Simulation summary

compound  symmetry  functional  result
K(HF)(H2PO4)  P21/c  r²SCAN  pressure derivative of the band gap 155 meV/GPa; theoretical volumetric deformation potential of the energy gap -3.35 eV; theoretical derivative of the smallest direct gap with respect to ln V -3.35 eV; bulk modulus −V(∂P/∂V) 21.5 GPa
AgSbBrCl6  C2  r2SCAN+rVV10  atomic volume 29.8 Å3/atom
HfPt5Zn2  I4/mmm  r²SCAN  plasma frequency 4.15 eV; rms band velocity at the Fermi level 5.46 ×10⁵ m/s; product of electrical resistivity ρ and carrier mean free path λ 16.3 ×10⁻¹⁶ Ω m²; lowest free-carrier plasma energy 3.97 eV; ωp,max 4.49 eV; electrical resistivity times electron mean free path (ρ·λ) for transport along the best axis 15.5 ×10⁻¹⁶ Ω m²
CrHfVO6  P42nm  r2SCAN+U  theoretical direct band gap 0.95 eV; theoretical energy gap including spin-orbit interaction 0.86 eV